First-principles data

We ran r2SCAN ΔSCF on a Ga atom (neighbours O at 1.89, 1.90 and 1.92 Å; H at 1.54 Å; nearest metal Ga at 3.10 Å; 1.54 Å from the defect) at interstitial H (charge -1; as H on metal; nearest metals Ga at 1.5 Å, In at 2.5 Å, Ga at 2.8 Å, Ga at 2.9 Å and Ga at 3.2 Å) in amorphous ternary oxide containing indium and gallium in a mole ratio of 1 to 5 (remark: not checked against measurements; a learned potential made the glass; usually not the lowest form at this charge; without the cell's charged background, about 0.2 eV higher per unit of positive charge) and found that its core-level Ga 2p binding-energy shift (relative to its element's mean in the defect-free film) is -0.11 eV.
We ran rev-vdW-DF2 on r2SCAN+rVV10 geometries on one CO2 molecule in amorphous SiO2 with one OH group to six Si (modelled as Si36O75H6) (at one cell's bottleneck, in a ring of 11 Si and 11 O atoms, centred 1.91 Å from the nearest atom of the undisturbed glass, closest contact O to H 2.18 Å) (remark: not checked against measurements; the glass is a bond-switching model) and found that its barrier to permeation (highest point of the easiest path through the glass, relative to the free gas) is 1.15 eV and its barrier to diffusion (highest point of the easiest path through the glass, relative to the lowest site) is 1.46 eV.
When an Al atom (in AlCl2; bonded to 2 Cl, and to 3 O of the surface) of reacted AlCl3 (split into AlCl2 (on Hf and O) and Cl (on Hf)) on hydroxylated monoclinic HfO2(001), with 7.6 bridging OH per nm² (coverage 0.95 per nm²) is calculated with HSE06 ΔSCF on r2SCAN+rVV10 geometries (remark: its lab check passed, but had no case like this; its calibration, in a metal, may not carry over; other products may be lower), the core-level Al 2p3/2 binding energy (from the vacuum level of the adsorbate-free surface, calibrated to one measured line) is 79.65 eV.
We ran HSE06 + one-dimensional multiphonon theory on a Cu atom occupying a Hf lattice site in tetragonal hafnium orthosilicate [I4₁/amd, #141] (net magnetization 4 μB (q = +1), 3 μB (q = 0)) (remark: the same atoms are lower as another defect; the spin is unsure; the carrier changes its orbital on the way; a real capture probably passes through an excited state; from an extrapolated curve; such values missed their lab check badly, and real capture can be far faster) and found that its direct multiphonon capture cross-section at 300 K (hole capture at charge 0) is 4.3e-16 cm², its direct multiphonon capture cross-section at 150 K (hole capture at charge 0) is 1.6e-16 cm², its direct multiphonon capture cross-section at 450 K (hole capture at charge 0) is 7.1e-16 cm², its direct multiphonon capture coefficient at 300 K (hole capture at charge 0) is 2.6e-09 cm³/s and its activation energy of the capture cross-section near 300 K (hole capture at charge 0) is 0.04 eV.
We ran r2SCAN+rVV10//rev-vdW-DF2 on COOH adsorbed on the Rh(111) surface precovered with 3.0 × 10^14 PF₃/cm² (supercell area of 1.01 nm²) (remark: the same calculation in rev-vdW-DF2 missed its lab check on clean surfaces; the slab's lower magnetic state isn't used) and found that its formation energy (against H2O(g), CH4(g) and H2(g)) is 1.14 eV and its change in adsorption energy from the clean surface (positive if weaker) is -0.07 eV.
We ran RPBE//rev-vdW-DF2 on Al(CH3)3 adsorbed on Al-terminated θ-CuAl2(001) precovered with 2.2 Me-amd per nm² (1.83 nm² cell, Me-amd: N,N'-dimethylacetamidinate) (remark: the same calculation in rev-vdW-DF2 missed its lab check on clean surfaces; the layer has a lower arrangement that the search missed) and found that its adsorption energy (negative if bound) is 0.49 eV.
When the reaction Ir(C2H4)2(acac)(g) + 13/2 H2(g) → Ir(s) + 2 CO(g) + 7 CH4(g) (acac: acetylacetonate) is calculated with ωB97M(2) with measured sublimation enthalpies (remark: the same calculation in ωB97M-V missed its lab check), the reaction enthalpy at 298 K is -4.87 eV.
When a F interstitial in diamond (carbon) (q = -1, without phonon-carrier scattering) is calculated with r2SCAN + T-matrix and Boltzmann transport (remark: this method missed its lab check on dopants that give free carriers; may not be converged in the phonon mesh; rough, as an atom is too loosely held to be harmonic), the lattice thermal conductivity at 300 K (1e17 defects/cm³) is 2330 W/(m K), the lattice thermal conductivity at 300 K (1e18 defects/cm³) is 2240 W/(m K), the lattice thermal conductivity at 300 K (1e19 defects/cm³) is 1780 W/(m K), the lattice thermal conductivity at 300 K (1e20 defects/cm³) is 878 W/(m K) and the lattice thermal conductivity at 300 K (1e21 defects/cm³) is 267 W/(m K).
We ran HSE06 ΔSCF on an O atom (bonded to 1 Ge at 1.65 Å; 0.0 Å from the defect's centre; 5.1 Å into the amorphous GeO2 from the interface) at an O dangling bond (backed by one Ge) (charge -1; 5.1 Å into the amorphous GeO2 from the interface) in a stack of Ge(001)–GeO₂ interface (remark: atoms' shifts narrowly missed their lab check; one small model of the interface) and found that its core-level O 1s binding-energy shift (relative to the same atom without the defect) is -4.54 eV.
We ran r2SCAN+rVV10 on octafluorocyclobutane adsorbed on fluorinated β-Ga2O3(010), with 2.9 terminal F and 8.7 bridging F per nm² (intact molecule, surface coverage 0.73 nm^-2) (remark: the surface is metastable, as it has a lower form) and found that its net Bader charge on the adsorbate is -0.01 e and its vacuum level shift on adsorption is -0.25 eV.
When a surface O atom (bonded to H and Si, and to In of the adsorbate; donating an H bond to O; 0.1 Å below the adsorbate-free surface's top heavy atom) beside intact adsorbed InCl3 on Si(100)-2×1 surface saturated with H–Si–Si–OH dimers, all oriented the same way within a row (coverage = 0.85/nm2) is calculated with r2SCAN on r2SCAN+rVV10 geometries (remark: the surface is metastable, as it has a lower form), the Bader charge of O (ground state) is -1.47 e and the Bader charge of O (with the core hole, counting its charge) is -0.92 e.
When one Ar atom in TiSi₂O₆ in non-crystalline form (deepest energy well in a single cell, centered 3.23 Å from the closest atom of the undisturbed matrix, with a closest contact of 3.25 Å between Ar and O) is calculated with PBE0-D3(BJ) on r2SCAN+rVV10 geometries (remark: not checked against measurements; a learned potential made the glass), the solution energy (from the free gas, negative if bound) is -0.25 eV.
We ran BEEF-vdW on rescaled rev-vdW-DF2 geometries on outward migration of P at the Si-terminated (10-11) surface of hexagonal MoSi₂ (1.4 P/nm², subsurface (≤ 2.15 Å deep) → surface, most stable site of each) (remark: not checked against measurements; a host atom moved far off its site; metastable, as a structure with a displaced host atom lies over 1 eV lower; the saddle leads to a state with a displaced host atom) and found that its overall barrier (without zero-point energy) is 0.71 eV.
When Mg on Zr's site in monoclinic ZrO2 [P21/c] (charge -2) is calculated with r2SCAN + T-matrix (remark: not checked against measurements; the defect's scattering is probably a little low; a charged defect's resonance can depend on the cell's size; the host's anharmonic force constants fit less well than usual), the lowest resonant phonon-scattering frequency (sharp or broad, from the scattering phase shifts) is 5.6 THz.
When O in an interstitial site at the Ga core of the perfect 60° dislocation in cubic gallium(III) arsenide [F-43m, #216] (Burgers vector 1/2⟨110⟩, line along ⟨110⟩, glide plane (111), core structure: glide set, with a 5/7 ring and a single period, one defect per 16.0 Å of line) is calculated with HSE06 on r2SCAN geometries (remark: the same calculation in r2SCAN missed its lab check in Si), the binding energy to the dislocation (positive if they attract, Fermi level 0.17 eV above the valence band) is 2.27 eV and the binding energy to the dislocation (positive if they attract, Fermi level 1.08 eV above the valence band) is 2.27 eV.
We ran rev-vdW-DF2 on the reaction O₃* → O₂* + O* on Ru(10-15) precovered with 1.2 DMPD per nm² (1.69 nm² cell, dmpd: 2,4-dimethylpentadienyl) (remark: this method missed its lab check on clean surfaces' barriers; an adsorbed state may be short-lived; it may split as it lands; no saddle was found on the path) and found that its energy of the proposed path's top above the adsorbed reactant is 0.00 eV and its energy of the proposed path's top above the separately adsorbed products is 3.34 eV.
When a C atom (bonded to 3 H and B) of intact adsorbed BMe3 on clean (010)-oriented NiSi surface (Pnma convention, b shorter than a and c) (coverage = 0.89/nm2) is calculated with PBEsol ΔSCF on r2SCAN+rVV10 geometries (remark: its lab check passed, but had no case like this; the thin slab distorts; the surface is metastable, as it has a lower form), the core-level C 1s binding energy (from the Fermi level, calibrated to one measured line) is 283.70 eV.
We ran DFT (r2SCAN) on interstitial-type O defect near the boundary of non-crystalline HfO₂ on non-crystalline Al₂O₃ (depth of 5.1 Å in amorphous Al₂O₃ from interface 2, 2 O neighbor(s) in charge state +2, 3 Al neighbor(s) in charge state -2, E_F = E_VBM of a-HfO₂, referenced to molecular O₂) (remark: one site in one model; includes a wider rearrangement of the stack; the defect moves or rebonds away from this site; not converged with the cell's size; not checked against measurements) and found that its formation energy (charge -2) is 1.89 eV.
When the gas-phase silylation Pt(CH₃)₂(cod) + Si₂Cl₆ → Pt(SiCl₃)(CH₃)(cod) + SiCl₃CH₃ (cod: 1,5-cyclooctadiene) is calculated with ωB97X-D3(BJ), the transition-state entropy at 298 K and 1 bar (relative to the separated reactants, singlet path, step 2 of 2) is -223.2 J/(mol K) and the zero-point contribution to the transition-state enthalpy (relative to the separated reactants, singlet path, step 2 of 2) is 9.5 kJ/mol.
We ran LDA on r2SCAN+rVV10 geometries on a short-circuited metal-ferroelectric-metal stack of orthorhombic Pca2_1 ZrO₂(001) with NiO₂-terminated LaNiO₃(001) on both sides (thickness 8 cation planes, electrode cubic perovskite LaNiO₃ matched to the film lattice, ideal abrupt monodomain model, polarization measured from the cubic fluorite reference) (remark: the same calculation in r2SCAN+rVV10 missed its lab check; the electrode is strained by up to 5.7%; an electrode reconstructed; sensitive to spin; carriers spilled into the film in r2SCAN+rVV10, so barriers and fields reflect a pinned band edge, not the interface; includes any change in the interface's bonding) and found that its change in the electron barrier on polarization switching (pointing away from the electrode minus toward it) is -0.04 eV.
We ran RPBE//rev-vdW-DF2 on the reaction Ti(N(CH3)2)2Cl2* → Ti(N(CH3)2)Cl2* + N(CH3)2* on Si-terminated C54-TiSi2(111) precovered with 8.8 Si per nm² (supercell area of 1.36 nm²) (remark: DFT didn't follow the whole path) and found that its energy of the transition state relative to the gas-phase reactant is 1.18 eV.
When the band of the symmetric Si-Cl stretch of Cl bonded to Si (one mode per cell) at the reacting site before the step O-SiHCl2* + H2O → O-SiHCl(OH)* + HCl (earlier: SiHCl3 binds at O-H and loses Cl as HCl) on amorphous SiO₂ with a surface OH density of 4.1 nm⁻² (1.5 nm² surface cell) is calculated with DFT-PBEsol (remark: such values missed their lab check in r2SCAN+rVV10; one small patch, and a learned potential made the glass; less sure, as it couples to atoms that were held), the harmonic wavenumber is 491 cm-1.
We ran HSE06 on r2SCAN geometries on an extra Ir atom in amorphous sp²-bonded BN (charge +1, Fermi level at mid-gap, mean over cells' lowest sites) (remark: not checked against measurements; the glass is a bond-switching model; the guest binds to a flaw of the glass in some cells; the glass settled further in some cells) and found that its solution energy (against a free Ir atom) is -3.82 eV.
We ran PBE0-D3(BJ)/SMD//B3LYP-D4 on the aqueous cleavage of the Si-Si bond of SiH3-SiH3 (a cluster model of silicon) by water (2 further explicit waters, in pure water, direct path with no adduct) (remark: this method missed its lab check; the change with temperature is unreliable) and found that its log10 of the Eyring rate per bond in s⁻¹ (80 °C, in pure water) is -9.3 and its log10 of the Eyring rate per bond in s⁻¹ (160 °C, in pure water) is -6.6.